1. tetragonal lithium strontium cobalt silicide (LiSrCo₄Si₄) in P4/mmm, tetragonal: r2SCAN density 4.87 g/cm³, energy above competing phases 87 meV/atom, cohesive energy 4.45 eV/atom, states at Fermi level 0.40 per eV per atom
2. LiCo3O5 in Cm: r²SCAN+U volume 8.7 Å³/atom